Calculated properties

DFT-r2SCAN run on Sr3Al3Si2 [Cmcm] finished: mean Bader atomic volume of strontium = 21.2 Å3, mean Bader atomic volume of aluminum = 22.7 Å3, mean Bader atomic volume of silicon = 39.0 Å3
DFT-r2SCAN run on SrAgTe2S4 [I-42m] finished: mean Bader atomic volume of silver = 19.9 Å3, mean Bader atomic volume of strontium = 19.4 Å3, mean Bader atomic volume of tellurium = 26.3 Å3, mean Bader atomic volume of sulfur = 25.7 Å3
r2SCAN+rVV10 run on C16H12Cl3NO3 [P-1] finished: mean Bader atomic volume of carbon = 9.7 Å3, mean Bader atomic volume of hydrogen = 6.2 Å3, mean Bader atomic volume of oxygen = 17.0 Å3, mean Bader atomic volume of nitrogen = 11.4 Å3, mean Bader atomic volume of chlorine = 30.4 Å3
DFT-r2SCAN run on Sr2LaAg [P4mm] finished: mean Bader atomic volume of strontium = 37.0 Å3, mean Bader atomic volume of lanthanum = 43.8 Å3, mean Bader atomic volume of silver = 40.9 Å3
r2SCAN+rVV10 run on AuSeO4 [P-1] finished: mean Bader atomic volume of gold = 21.8 Å3, mean Bader atomic volume of selenium = 8.5 Å3, mean Bader atomic volume of oxygen = 15.1 Å3
r2SCAN+rVV10 run on Ca6P3F [Cmc21] finished: mean Bader atomic volume of calcium = 16.7 Å3, mean Bader atomic volume of phosphorus = 46.9 Å3, mean Bader atomic volume of fluorine = 17.2 Å3
r2SCAN+rVV10 run on Y8Sb3AsTe4 [R-3m] finished: mean Bader atomic volume of yttrium = 16.9 Å3, mean Bader atomic volume of antimony = 41.0 Å3, mean Bader atomic volume of arsenic = 35.6 Å3, mean Bader atomic volume of tellurium = 41.3 Å3
DFT-r2SCAN run on Y2Pd5Au [Pbam] finished: mean Bader atomic volume of yttrium = 13.2 Å3, mean Bader atomic volume of palladium = 18.5 Å3, mean Bader atomic volume of gold = 20.6 Å3